* FeNi11Ga2Al2 (#123), point defect H_{i}: DFT (r2SCAN) binding energy Eb of one inserted H atom 0.31 eV, change in cell volume induced by one extra hydrogen atom 1.9 Å³, total magnetic moment of the cell with one extra H atom relative to the pristine cell -0.66 μB, loss of net moment upon insertion of a single hydrogen atom 0.66 μB
* ScTi3Sn7SbO16 (#1): DFT (r2SCAN) G-modulus 19 GPa, Young's modulus E 51 GPa
* Na3CuF6 (Ia-3): r²SCAN+U density ρ 3.19 g cm⁻³, formation energy ΔEcp relative to the most competing phases 33 meV per atom
* Sc6Nb3C8 (#162): DFT (PBEsol) heat of formation -0.62 eV atom⁻¹
* Ag2SiTe3 (Imm2): r²SCAN+rVV10 density ρ 5.78 g cm⁻³, formation energy ΔEcp relative to the most competing phases 38 meV per atom, crystal binding energy relative to isolated atoms 3.14 eV atom⁻¹, DOS(EF) 0.13 per eV per atom
* Ba6SnO2 (C2/m), (001) surface: DFT (r2SCAN) r²SCAN adsorption energy E_ads of molecularly adsorbed NH3 -0.56 eV
* silver metaantimonate (#34), temperature: 300: DFT (r2SCAN) phonon thermal conductivity κph in the direction where it is highest, from the Boltzmann equation with r2SCAN at room temperature 0.76 W/(m K), isotopically pure average lattice thermal conductivity at room temperature (r2SCAN, BTE) 0.76 W/(m K), relative weight of four-phonon processes in the scattering of heat-conducting phonons at room temperature (r2SCAN Boltzmann transport) 13.0 %, phonon MFP at 50% of cumulative κL at room temperature from the Boltzmann transport equation with r2SCAN 0.9 nm, κph,a (300 K, r2SCAN BTE) 0.76 W/(m K), phonon thermal conductivity along b at room temperature from r²SCAN Boltzmann transport calculations 0.76 W/(m K)
* (001)-oriented Ba2Ru2Cu4As5 surface (#139): DFT (r2SCAN) surface energy σ 0.67 J/m^2
* MgHg2Se3 (#44): r²SCAN+rVV10 density ρ 6.56 g cm⁻³, formation energy ΔEcp relative to the most competing phases 36 meV per atom, crystal binding energy relative to isolated atoms 2.52 eV atom⁻¹
* Zr6CO (#155): DFT (r2SCAN) average volume per atom 18.6 Å3/atom
* epsilon carbide (Fe3C): OFR2 heat of formation 0.06 eV atom⁻¹ [experiment: Fe3C (orthorhombic, Pnma): formation enthalpy 5.98 kcal/mol (298 K)]
* Ga2S3 (Imm2): HSE06 with spin-orbit coupling where it matters, averaged at 300 K, over all directions ⟨mh*⟩ (HSE06) 1.07 m_0
* Ca2BiAt (#194): hybrid DFT (HSE06) calculated smallest valence-to-conduction band separation at the same k-point 1.24 eV
* Hg11TcTe4S8 (#1): r²SCAN+rVV10 calculated energy gap 0.00 eV
* CdAlSbTe (Pmn21): r²SCAN+rVV10 G-modulus 21 GPa, Young's modulus E 56 GPa
* (221)-oriented L12 titanium trialuminide surface (#221): DFT (PBEsol) surface energy σ 1.45 J/m^2
* CsBa6ScRu4O18 (#156): r²SCAN+rVV10 average volume per atom 15.2 Å3/atom
* burnt lime (#123): DFT (r2SCAN) calculated energy gap 3.14 eV [experiment: CaO (rock-salt, Fm-3m): band gap 7.09 eV]
* Pt2PdSi (Cmcm), (151) surface: DFT (r2SCAN) surface energy σ 1.62 J/m^2
* (101)-oriented Zr5In12Sn3 surface (#87): DFT (r2SCAN) surface energy σ 0.98 J/m^2
* CsInB2N2 (#5): r²SCAN+rVV10 elongation of the crystal's equilibrium form 1.02, flatness of the Wulff construction 10.29, area fraction of the dominant facet family in the Wulff shape 83 %, weighted surface energy of the Wulff shape 0.24 J/m^2, sphericity of the Wulff shape 0.43
* Zn3In2O6 (#11): DFT (r2SCAN) calculated energy gap 1.21 eV [experiment: Zn3In2O6 (lamellar, wurtzite-type ZnO slabs interspersed with InO3 lamella, R-3m): band gap 2.6 eV]
* YGaS3 (#40), point defect H_{i}: the study of a defect in HSE06 (on r²SCAN+rVV10's structures) defect acceptor ionization energy EA − EV calculated with HSE06 2.15 eV, deepest defect level from the nearest band edge (HSE06) 0.70 eV, HSE06 donor level of Hi below the conduction band minimum 0.70 eV
* TiWO2(PO4)2 (Pmn21): r²SCAN+U heat of formation -2.60 eV atom⁻¹